Fr2Cs2CuBr3 in Cmmm
functional: GGA-PBEsol
avg. distance from Cs to its 6 NNs: 3.627 Å

CsRbK4Br6 in C2/m
functional: r²SCAN
avg. distance from Cs to its 6 NNs: 3.567 Å
avg. distance from Rb to its 6 NNs: 3.474 Å